Simulation summary

Within r²SCAN, a two-dimensional (2D) nanosheet of Hf2ZrS3Se3 in P31m (N = 3 layers) (remark: doubtful) is found to have an ionization potential of 6.17 eV.
A (11-20)-oriented surface of strontium nickel fluoride (SrNiF6) in R-3m (t_film = 3.6 Å) was studied in r²SCAN, where its calculated band-gap energy equals 2.15 eV.